Calculations on MoReS2Te2 (Imm2, #44) with PBEsol yield a DOS near EF (about ±0.4 eV) of 0.393 states/eV per atom.
With PBE, we obtain for Fe-site Ni (Ni_Fe) (14-fold site) in Fe8CN (Fm-3m, #225) (6.25% Ni) a DOS near EF (about ±0.4 eV) of 0.984 states/eV per atom, a spin polarization near EF of -33.11 %, a net spin magnetisation per cell of 34.69 μ_B and a maximum local spin moment of 2.993 μ_B.
Calculations on VTaNbC3 (P3m1, #156) with r2SCAN+rVV10 yield a DOS near EF (about ±0.4 eV) of 0.418 states/eV per atom.
With r2SCAN, we obtain for Pt2TiAl6 (C2/m, #12) a DOS near EF (about ±0.4 eV) of 0.551 states/eV per atom.
With PBE+D3(BJ), we obtain for a neutral Sb vacancy (V_Sb) (next to 1 Ga and 3 In) in In2GaSb3 (P3m1, #156) (24-atom cell) a DOS near EF (about ±0.4 eV) of 0.152 states/eV per atom.
With GFN1-xTB (tight binding), we obtain for SiGe2C2 (Cm, #8) a DOS near EF (about ±0.4 eV) of 0.173 states/eV per atom.
Calculations on the hexagonal close-packed Zr (11-20) surface (8.0 Å film) with BLYP yield a DOS near EF (about ±0.4 eV) of 1.509 states/eV per atom.
With PBE, we obtain for neutral Ge on the Sn site (Ge_Sn) in ordered Sn0.1Ge0.7Si0.2 (Cm, #8) (40-atom cell) a DOS near EF (about ±0.4 eV) of 0.054 states/eV per atom.
With PBE, we obtain for Ni-site Co (Co_Ni) in NbNiSi (F-43m, #216) (12.5% Co) (remark: doubtful) a DOS near EF (about ±0.4 eV) of 0.784 states/eV per atom.
Calculations on GeSiCSn (R3m) with TPSS yield a DOS near EF (about ±0.4 eV) of 0.060 states/eV per atom.
With PBE, we obtain for In-site Ge (Ge_In) in Ag6InSn (Pmm2, #25) (1 in 4) a DOS near EF (about ±0.4 eV) of 0.308 states/eV per atom.
Calculations on C-site B (B_C) in TiTaC2 (R-3m, #166) (1 in 14) with AM05 yield a DOS near EF (about ±0.4 eV) of 0.288 states/eV per atom.
Calculations on Ga-site Sn (Sn_Ga) in Ti2Ga (P63/mmc, #194) (1 in 12) with PBE yield a DOS near EF (about ±0.4 eV) of 1.076 states/eV per atom.
With LAK, we obtain for Sn-site Ga (Ga_Sn) in Sn2CSi (P-4m2, #115) (1 in 16) a DOS near EF (about ±0.4 eV) of 0.183 states/eV per atom.
Calculations on TaMoSe2Te2 (P1, #1) with PBE+D3(BJ) (remark: doubtful) yield a DOS near EF (about ±0.4 eV) of 0.520 states/eV per atom.
Calculations on Hf4ZrTi2IrSi8 (Pm, #6) with LDA yield a DOS near EF (about ±0.4 eV) of 0.445 states/eV per atom.